formula & system & method & remark & H-O distance at the transition state (a bond that the reaction forms) [Å] & Si-O distance at the transition state (a bond that the reaction forms) [Å] & O-H distance at the transition state (a bond that the reaction breaks) [Å] & Si-O distance at the transition state (a bond that the reaction breaks) [Å] & lower bound on the transition state's imaginary frequency [cm-1] \\
\hline
amorphous SiO2 with a surface OH concentration of 4.1 per nm² & reaction O-H* + Si(nPr)(OMe)3 → O-Si(nPr)(OMe)2* + MeOH (first ligand exchange), 1.45 nm² surface cell & r2SCAN+rVV10 & one patch of a glass that a learned potential made & 1.04 & 2.17 & 1.47 & 1.78 & 264 \\